First-principles data

MgCd3ZnS3Se2 (Cm); DFT (r2SCAN); hole mass (harmonic mean over directions): 0.427 m_e; energy of mixing from Cd4ZnS3Se2 and Mg4ZnS3Se2 in the Cm structure: 7.226 meV/atom